* HfO<sub>2</sub> (polar orthorhombic Pca2₁) doped with Yb on 18.8% of the cation sublattice and charge-balanced by vacancies on 4.69% of O sites, stress-free, one quasi-random Hf26Yb6O61 cell: r²SCAN+rVV10 (remark: the polar phase is strongly distorted; a more distorted form of the stress-free polar phase is lower) mean Born effective charge of Yb 3.84 e, mean Born effective charge of Hf 5.10 e, mean Born effective charge of O -2.55 e
* tetragonal P42/nmc Hf<sub>0.5</sub>Zr<sub>0.5</sub>O<sub>2</sub> with Yb substituting 12.5% of the cation sites and charge-compensating vacancies on 3.12% of the O sites, stress-free, one quasi-random Hf14Zr14Yb4O62 cell: r²SCAN+rVV10 (remark: the tetragonal cell is distorted, and is tetragonal only on average) mean Born effective charge of Yb 3.94 e, mean Born effective charge of Hf 5.26 e, mean Born effective charge of Zr 5.34 e, mean Born effective charge of O -2.65 e
* ZrO<sub>2</sub> (polar orthorhombic Pca2₁) doped with Yb on 18.8% of the cation sublattice and charge-balanced by vacancies on 4.69% of O sites, stress-free, one quasi-random Zr26Yb6O61 cell: r²SCAN+rVV10 (remark: the polar phase is strongly distorted) mean Born effective charge of Yb 3.89 e, mean Born effective charge of Zr 5.29 e, mean Born effective charge of O -2.64 e
* Hf<sub>0.5</sub>Zr<sub>0.5</sub>O<sub>2</sub> (polar orthorhombic Pca2₁) doped with Yb on 18.8% of the cation sublattice and charge-balanced by vacancies on 4.69% of O sites, stress-free, one quasi-random Hf13Zr13Yb6O61 cell: r²SCAN+rVV10 (remark: the polar phase is strongly distorted) mean Born effective charge of Yb 3.88 e, mean Born effective charge of Hf 5.12 e, mean Born effective charge of Zr 5.23 e, mean Born effective charge of O -2.59 e